Calculated properties

r²SCAN+rVV10 run on NaPTeO₅ (space group P1̄, #2) finished: density = 4.24 g/cm³, energy above competing phases = -38 meV/atom, cohesive energy = 4.66 eV/atom
r2SCAN run on ScZr₃N (space group Pm3̄m, #221) finished: density = 5.80 g/cm³, energy above competing phases = 105 meV/atom, cohesive energy = 5.95 eV/atom, states at Fermi level = 0.89 per eV per atom
r²SCAN+rVV10 run on Si2TeS3 (space group C2) finished: density = 3.11 g/cm³, energy above competing phases = 40 meV/atom, cohesive energy = 4.11 eV/atom
r²SCAN+rVV10 run on LuNbO₃ (space group Ima2, #46), spin-restricted finished: density = 8.64 g/cm³, cohesive energy = 7.29 eV/atom
r2SCAN run on SiS₂ (space group I4̄2d, #122) finished: density = 1.15 g/cm³, energy above competing phases = 20 meV/atom, cohesive energy = 4.27 eV/atom [experiment: SiS2 (Ibam): cohesive energy = 4.21 eV per atom (heats of formation); SiS2 (orthorhombic, Ibam): density = 2.02 g/cm³]
r2SCAN run on In₃SiS₄ (space group I4̄3m, #217) finished: density = 4.38 g/cm³, energy above competing phases = 208 meV/atom, cohesive energy = 3.42 eV/atom, states at Fermi level = 0.36 per eV per atom
r²SCAN+rVV10 run on Mg₂ZnAs₂ (space group Ibca, #73), spin-restricted finished: density = 3.95 g/cm³, cohesive energy = 2.85 eV/atom
r²SCAN+U run on AgCuO2 (space group P2/m) finished: density = 6.68 g/cm³, energy above competing phases = 18 meV/atom, states at Fermi level = 0.34 per eV per atom
r2SCAN run on LiAu5Si (space group P4/mmm) finished: density = 14.24 g/cm³, energy above competing phases = 11 meV/atom, cohesive energy = 3.55 eV/atom, states at Fermi level = 0.28 per eV per atom
r2SCAN run on NdCrB₄ (space group Cmmm, #65) finished: density = 6.29 g/cm³, energy above competing phases = -24 meV/atom, states at Fermi level = 0.06 per eV per atom
r2SCAN run on LaGaN₂ (space group I4̄2d, #122) finished: density = 6.77 g/cm³, energy above competing phases = 146 meV/atom, cohesive energy = 5.05 eV/atom
r2SCAN run on Hf₃CuBe₂Ge₃ (space group P6̄2m, #189) finished: density = 10.11 g/cm³, energy above competing phases = 29 meV/atom, cohesive energy = 5.23 eV/atom, states at Fermi level = 0.23 per eV per atom
r²SCAN+U run on NbV3O8 (space group Cm) finished: density = 4.25 g/cm³, energy above competing phases = 30 meV/atom
r2SCAN run on ScZr₂C₃ (space group P3̄m1, #164) finished: density = 5.15 g/cm³, energy above competing phases = 211 meV/atom, cohesive energy = 7.03 eV/atom, states at Fermi level = 0.19 per eV per atom
r²SCAN+U run on NaFePdO₄ (space group P2/m, #10) finished: density = 4.80 g/cm³, energy above competing phases = 14 meV/atom
HSE06 run on HfVB4 (space group Pbam) finished: density = 8.28 g/cm³